Computed values

trigonal Ge<sub>2</sub>Sc<sub>2</sub>Te<sub>5</sub> (P-3m1), P-3m1 ordering, 0% unlike pairs by DFT-LDA (remark: doubtful: it includes the strain energy of another functional's geometry) -> energy per atom referenced to the P-3m1-ordered phase with 29% unlike pairs 50.18 meV/atom
trigonal Ge<sub>2</sub>As<sub>2</sub>Te<sub>5</sub> (P3m1), P3m1 ordering, 29% unlike pairs by vdW-DF (remark: doubtful: it includes the strain energy of another functional's geometry) -> energy per atom referenced to the P-3m1-ordered phase with 29% unlike pairs -10.69 meV/atom